First-principles data

With WC, we obtain for La6SbTe3S2 (C2/m) (remark: doubtful: it includes the strain energy of another functional's geometry) a formation enthalpy of -1.76 eV/atom.
With optB86b-vdW, we obtain for orthorhombic FeCo<sub>2</sub>SiGe (#51) (remark: doubtful: it includes the strain energy of another functional's geometry) a formation enthalpy of -0.27 eV/atom.